Simulation summary

We ran transition-state theory on r²SCAN+rVV10 (no better than guessing on published processes) on the initial uptake of tricarbonyl(trimethylenemethane)ruthenium with no inhibitor on bare Ru(0001) versus amorphous Al2O3 with 7.2 F per nm² (precursor gas at 10 Pa) (remark: this method missed its lab check on sticking probabilities; first steps on ideal surfaces, not a film's selectivity; one patch of a glass that a learned potential made; the slab has a lower form; this approach missed its lab check on selectivity; uptake on Ru(0001) may be too high) and found that its log10 of the uptake rate on Ru(0001) over that on fluorinated Al2O3 (150 °C) is 11.7, its log10 of the uptake rate on Ru(0001) over that on fluorinated Al2O3 (250 °C) is 10.4 and its log10 of the uptake rate on Ru(0001) over that on fluorinated Al2O3 (350 °C) is 9.5.